DFT results

HSE06 predicts that amorphous As24Ge21.5Se54.5 (remark: a learned potential made the glass) has a calculated Eg excluding tail states of 2.18 eV.

r²SCAN gives non-crystalline HfO2–SiO2 (82 mol% HfO2, 18 mol% SiO2) (remark: a learned potential made the glass) a static k value of 15.4.

r²SCAN with HSE06's shift predicts that amorphous Hf50Si24Ba15Ti11 oxide (remark: a learned potential made the glass) has a calculated optical band gap (Tauc) of 4.46 eV and an index of refraction at 633 nm of 1.892.

r²SCAN+rVV10 gives non-crystalline Ta2O5–TeO2 (56.2 mol% Ta2O5, 43.8 mol% TeO2) (remark: a learned potential made the glass) a density ρ of 6.893 g cm⁻³, an E of 71.7 GPa, a cation coordination number (mean) of 5.21, a bond length averaged over all bonds of 1.954 Å and an E_form of -2.54 eV/atom.

r²SCAN predicts that non-crystalline SiO2–ZnO (72 mol% SiO2, 28 mol% ZnO) (remark: a learned potential made the glass) has a static k value of 5.34.

r²SCAN+rVV10 predicts that amorphous Bi50Pb50 oxide (remark: a learned potential made the glass) has a density ρ of 8.194 g cm⁻³, an E of 29.0 GPa, a cation coordination number (mean) of 4.31, a bond length averaged over all bonds of 2.275 Å and an E_form of -1.22 eV/atom.

r²SCAN with HSE06's shift predicts that non-crystalline TiO2–HfO2–Nb2O5–Ga2O3 (67.8 mol% TiO2, 21.1 mol% HfO2, 8.3 mol% Nb2O5, 2.8 mol% Ga2O3) (remark: a learned potential made the glass) has a calculated optical band gap (Tauc) of 4.04 eV and an index of refraction at 633 nm of 2.353.

r²SCAN predicts that non-crystalline HfO2–Y2O3 (89.5 mol% HfO2, 10.5 mol% Y2O3) (remark: a learned potential made the glass) has a static k value of 18.8.

r²SCAN+rVV10 predicts that non-crystalline Hf0.74Sc0.19Zr0.07O0.99N0.61 (remark: a learned potential made the glass) has a density ρ of 8.527 g cm⁻³, an E of 156 GPa, a cation coordination number (mean) of 5.84, a bond length averaged over all bonds of 2.124 Å and an E_form of -2.94 eV/atom.

r²SCAN+rVV10 predicts that non-crystalline Al0.75Si0.25O0.78N0.56 (remark: a learned potential made the glass) has a density ρ of 3.052 g cm⁻³, an E of 185 GPa, a cation coordination number (mean) of 4.27, a bond length averaged over all bonds of 1.812 Å and an E_form of -2.31 eV/atom.

r²SCAN with HSE06's shift predicts that non-crystalline HfO2–TiO2 (80 mol% HfO2, 20 mol% TiO2) (remark: a learned potential made the glass) has a calculated optical band gap (Tauc) of 4.37 eV and an index of refraction at 633 nm of 2.154.

r²SCAN+rVV10 predicts that amorphous Zn66Si26W8 oxide (remark: a learned potential made the glass) has a density ρ of 4.700 g cm⁻³, an E of 73.3 GPa, a cation coordination number (mean) of 4.26, a bond length averaged over all bonds of 1.885 Å and an E_form of -2.11 eV/atom.

r²SCAN gives non-crystalline Ta2O5–HfO2–Nb2O5 (55.5 mol% Ta2O5, 31.9 mol% HfO2, 12.6 mol% Nb2O5) (remark: a learned potential made the glass) a static k value of 17.7.

r²SCAN predicts that amorphous La87Si13 oxide (remark: a learned potential made the glass) has a static k value of 23.5.

r²SCAN with HSE06's shift gives non-crystalline Ge40As20P9Te31 (at.%) (remark: a learned potential made the glass; this method failed a lab check: Tauc gap, between like materials) a calculated optical band gap (Tauc) of 0.491 eV.

r²SCAN with HSE06's shift gives non-crystalline Si88N12 (ρ = 2.424 g/cm³) (remark: a learned potential made the glass; this method failed a lab check: refractive index) an index of refraction at 633 nm of 4.185.

r²SCAN gives amorphous Ta51Ni49 (remark: a learned potential made the glass) a density ρ of 13.91 g cm⁻³, a mean coordination of 12.3, a bond length averaged over all bonds of 2.741 Å and an E_form of -0.0950 eV/atom.

r²SCAN+rVV10 gives non-crystalline HfO2–La2O3–Y2O3 (73.4 mol% HfO2, 20.9 mol% La2O3, 5.7 mol% Y2O3) (remark: a learned potential made the glass) a density ρ of 7.906 g cm⁻³, an E of 115 GPa, a cation coordination number (mean) of 6.53, a bond length averaged over all bonds of 2.261 Å and an E_form of -3.77 eV/atom.

r²SCAN with HSE06's shift predicts that non-crystalline Si0.5Ca0.32Mg0.18O0.64N0.57 (remark: a learned potential made the glass) has a calculated optical band gap (Tauc) of 4.83 eV and an index of refraction at 633 nm of 1.846.

r²SCAN predicts that non-crystalline HfO2–TiO2–Al2O3 (42.5 mol% HfO2, 42.5 mol% TiO2, 14.9 mol% Al2O3) (remark: a learned potential made the glass) has a static k value of 18.9.

HSE06 predicts that amorphous As24Ge16Te60 (remark: a learned potential made the glass) has a calculated Eg excluding tail states of 1.34 eV.

r²SCAN gives a-Fe58Zr9B33 (at.%) (remark: a learned potential made the glass) a density ρ of 6.927 g cm⁻³, a mean coordination of 11.5, a bond length averaged over all bonds of 2.453 Å and an E_form of -0.0914 eV/atom.

r²SCAN gives a-SiLaON (29.9 at.% Si, 4.9 at.% La, 61.3 at.% O and 3.9 at.% N) (remark: a learned potential made the glass) a static k value of 6.48.

r²SCAN with HSE06's shift gives amorphous Ge17Se48Te35 (remark: a learned potential made the glass) an index of refraction at 1550 nm of 3.294.

r²SCAN gives non-crystalline SiO2–GeO2–Al2O3 (76.3 mol% SiO2, 16.1 mol% GeO2, 7.5 mol% Al2O3) (remark: a learned potential made the glass) a static k value of 4.38.

r²SCAN with HSE06's shift gives non-crystalline SnO2-Ga2O3-In2O3 (molar ratio 63:24:13) (remark: a learned potential made the glass) an index of refraction at 633 nm of 2.038.

r²SCAN gives non-crystalline ZrO2–La2O3 (91.9 mol% ZrO2, 8.1 mol% La2O3) (remark: a learned potential made the glass) a static k value of 23.3.

r²SCAN+rVV10 gives amorphous Ga81Zn19 oxide (remark: a learned potential made the glass) a density ρ of 5.197 g cm⁻³, an E of 105 GPa, a cation coordination number (mean) of 4.46, a bond length averaged over all bonds of 1.907 Å and an E_form of -1.93 eV/atom.

r²SCAN+rVV10 predicts that non-crystalline HfO2–Al2O3–TiO2 (56.6 mol% HfO2, 15.6 mol% Al2O3, 27.7 mol% TiO2) (remark: a learned potential made the glass) has a density ρ of 6.728 g cm⁻³, an E of 141 GPa, a cation coordination number (mean) of 5.75, a bond length averaged over all bonds of 2.001 Å and an E_form of -3.49 eV/atom.

r²SCAN predicts that non-crystalline Ta2O5–TiO2 (77 mol% Ta2O5, 23 mol% TiO2) (remark: a learned potential made the glass) has a static k value of 22.2.

r²SCAN with HSE06's shift predicts that non-crystalline Sb32Te55Se13 (at.%) (remark: a learned potential made the glass; this method failed a lab check: Tauc gap, between like materials) has a calculated optical band gap (Tauc) of 0.726 eV.

r²SCAN gives non-crystalline Ge16Te38Se28S18 (at.%) (remark: a learned potential made the glass) a static k value of 15.4.